r2SCAN gives Ca2Sc2Sb2P (100) in I4/mmm, #139 (film thickness 4.8 Å) an E_surf of 0.63 J/m^2.
PET-MAD-S 1.6 (machine-learned potential) predicts that a (10-10) slab of ScAuIn intermetallic in P63/mmc, #194 (film thickness 16.5 Å) has an E_surf of 1.35 J/m^2.